Calculated properties

According to r2SCAN+rVV10, the reaction Si-OH + H2 → Si-H + H2O of one molecule with one Si-OH bond in amorphous SiO2 with one OH group to six Si (modelled as Si36O75H6) (at one 1.61 Å bond picked as typical, with the attacked Si bonded to 4 O, and the leaving O to 1 H and 1 Si at an angle of 127° to the bond) (remark: not checked against measurements; the glass is a bond-switching model) has an energy of the molecule beside the bond before it reacts (relative to the free gas and the empty glass) of -0.12 eV.